Simulation summary

WMo5N6 [C2/m, No. 12], [100], [001] shear strain component = +1.12% by WC → D(E) averaged from about 0.4 eV below to about 0.4 eV above EF 0.484 states/eV per atom
CrB2O4F [P32] by PBE+U → unit-cell edge length a 6.230 Å, lattice parameter c 6.524 Å